First-principles data

Si diffusion along the symmetric tilt grain boundary of hcp Ru with boundary plane (11-23) and tilt axis [1-100] / r2SCAN meta-GGA (remark: this method missed its lab check) / energy of the substitutional Si above the most stable state of Si there 0.00 eV / energy of the pair of substitutional Si and a vacancy on Ru sites above the most stable state of Si there 1.29 eV / energy of the Si interstitial or interstitialcy above the most stable state of Si there 0.69 eV
Si diffusion along the coincidence interface of Rh(111) with Si-terminated 3C-SiC(111), 4:3 heterointerface supercell, azimuthal angle 30°, misfit strain of 0.7% and 0.7% accommodated in SiC / r2SCAN meta-GGA (remark: this method missed its lab check; an idealized interface) / energy of the substitutional Si above the most stable state of Si there 0.00 eV / energy of the pair of substitutional Si and a vacancy on Rh sites above the most stable state of Si there 1.35 eV / energy of the Si interstitial or interstitialcy above the most stable state of Si there 2.06 eV